TaNbRu2 (space group Pmmm); PW91; density of states within about 0.2 eV of the Fermi level 1.122 states/eV per atom; mean Fermi velocity 3.979 10⁵ m/s
ZrCl (zirconium monochloride), 2D slab, -0.8% biaxial strain in its plane; PBEsol; lowest optical phonon at the zone centre (negative if imaginary) 73.73 cm⁻¹
InGaAl2O6 (space group R3), -0.5% biaxial strain in the (0001) plane; MACE-MPA-0 (machine-learned potential); volume 9.9 Å³ per atom
β-silver aluminate, -1.2% biaxial strain in the (010) plane; PBEsol; energy relative to the unstrained cell 1.712 meV/atom; mean in-plane stress, positive in tension -1.655 GPa
PtPdSi2 (space group P21/m), -1% uniaxial strain along [100]; PBEsol; longest distance from Pt to its first shell of neighbours 2.917 Å; mean transverse strain 0.321 %
Ga₂AlAs₂Bi (space group #119), on the lattice of Ga2AlAs2Sb; HSE06; computed band gap 0.29 eV
La₂Ru₆InSi₃ (space group #25), +1.5% uniaxial strain along [001]; PBE; density of states within about 0.4 eV of the Fermi level 0.805 states/eV per atom
MoO₃ (molybdenum trioxide), 2D slab, +1% biaxial strain in its plane; HSE06@PBE; electron affinity 6.02 eV